r²SCAN+U+rVV10 predicts that Li2MoBr6 [R-3] has a Mo 4d PDOS per atom integrated over occupied states of 4.5, a molybdenum 4d band centre (filled states only, valence band top at zero) of -3.07 eV, a Br 4p PDOS per atom integrated over occupied states of 5.4 and a bromine 4p band centre (filled states only, valence band top at zero) of -1.83 eV.
r2SCAN meta-GGA predicts that YAg₂InO₄ [P3̄m1] has an Ag 4d PDOS per atom integrated over occupied states of 9.7, a silver 4d band centre (filled states only, valence band top at zero) of -2.61 eV, an Y 4d PDOS per atom integrated over occupied states of 1.2, an yttrium 4d band centre (filled states only, valence band top at zero) of -3.05 eV, an In 5s PDOS per atom integrated over occupied states of 0.6 and an indium 5s band centre (filled states only, valence band top at zero) of -5.33 eV.
r2SCAN meta-GGA gives RbGe₃NbO₉ [P6̄c2] a Rb 4p PDOS per atom integrated over occupied states of 6.0, a rubidium 4p band centre (filled states only, valence band top at zero) of -8.06 eV, a Ge 4s PDOS per atom integrated over occupied states of 0.5, a germanium 4s band centre (filled states only, valence band top at zero) of -7.30 eV, a Ge 4p PDOS per atom integrated over occupied states of 0.9 and a germanium 4p band centre (filled states only, valence band top at zero) of -4.02 eV.
r2SCAN meta-GGA predicts that ReGaSi [P4/nmm] has a Si 3p PDOS per atom integrated over occupied states of 2.6 and a silicon 3p band centre (filled states only, valence band top at zero) of -5.15 eV.
r2SCAN meta-GGA gives Sm₂(CN₂)₃ [C2/m] a Sm 5d PDOS per atom integrated over occupied states of 1.3, a samarium 5d band centre (filled states only, valence band top at zero) of -3.94 eV, a C 2p PDOS per atom integrated over occupied states of 1.9, a carbon 2p band centre (filled states only, valence band top at zero) of -4.90 eV, a N 2p PDOS per atom integrated over occupied states of 3.9 and a nitrogen 2p band centre (filled states only, valence band top at zero) of -3.40 eV.
r2SCAN meta-GGA predicts that ScCu₄Zn₂Al [R3̄m] has a Sc 3d PDOS per atom integrated over occupied states of 2.2, a centre of gravity of the occupied Sc 3d states with respect to the Fermi energy of -2.30 eV, a Cu 3d PDOS per atom integrated over occupied states of 9.7, a centre of gravity of the occupied Cu 3d states with respect to the Fermi energy of -3.65 eV, a Zn 3d PDOS per atom integrated over occupied states of 10 and a centre of gravity of the occupied Zn 3d states with respect to the Fermi energy of -7.63 eV.
r2SCAN meta-GGA predicts that Ca2As3 [P2/c] has an As 4s PDOS per atom integrated over occupied states of 1.8, an arsenic 4s band centre (filled states only, valence band top at zero) of -10.46 eV, an As 4p PDOS per atom integrated over occupied states of 4.0 and an arsenic 4p band centre (filled states only, valence band top at zero) of -2.53 eV.
r²SCAN+rVV10 gives orthorhombic lithium indium diselenide an In 5s PDOS per atom integrated over occupied states of 1.0, an indium 5s band centre (filled states only, valence band top at zero) of -5.48 eV, an In 5p PDOS per atom integrated over occupied states of 1.6, a Se 4p PDOS per atom integrated over occupied states of 4.8 and a selenium 4p band centre (filled states only, valence band top at zero) of -1.58 eV.
r2SCAN meta-GGA gives Y₂Rh₃ZnSi₄ [P4̄m2] an Y 4d PDOS per atom integrated over occupied states of 2.1, a centre of gravity of the occupied Y 4d states with respect to the Fermi energy of -2.62 eV, a Rh 4d PDOS per atom integrated over occupied states of 8.5, a centre of gravity of the occupied Rh 4d states with respect to the Fermi energy of -3.12 eV, a Zn 3d PDOS per atom integrated over occupied states of 9.9 and a centre of gravity of the occupied Zn 3d states with respect to the Fermi energy of -7.68 eV.
r2SCAN meta-GGA gives NpB₂C [R3̄m] a Np 6d PDOS per atom integrated over occupied states of 2.2, a centre of gravity of the occupied Np 6d states with respect to the Fermi energy of -4.28 eV, a Np 5f PDOS per atom integrated over occupied states of 4.0, a centre of gravity of the occupied Np 5f states with respect to the Fermi energy of -1.15 eV, a B 2p PDOS per atom integrated over occupied states of 2.3 and a centre of gravity of the occupied B 2p states with respect to the Fermi energy of -4.75 eV.
r²SCAN+rVV10 gives C₂₀H₃₄N₂NiO₄P₂S₄ [P1̄] a S 3p PDOS per atom integrated over occupied states of 4.6 and a sulfur 3p band centre (filled states only, valence band top at zero) of -2.40 eV.
r2SCAN meta-GGA predicts that Hf₄CuZn [P4/mmm] has a Hf 5d PDOS per atom integrated over occupied states of 3.2, a centre of gravity of the occupied Hf 5d states with respect to the Fermi energy of -1.89 eV, a Cu 3d PDOS per atom integrated over occupied states of 9.6, a centre of gravity of the occupied Cu 3d states with respect to the Fermi energy of -3.55 eV, a Zn 3d PDOS per atom integrated over occupied states of 9.9 and a centre of gravity of the occupied Zn 3d states with respect to the Fermi energy of -7.49 eV.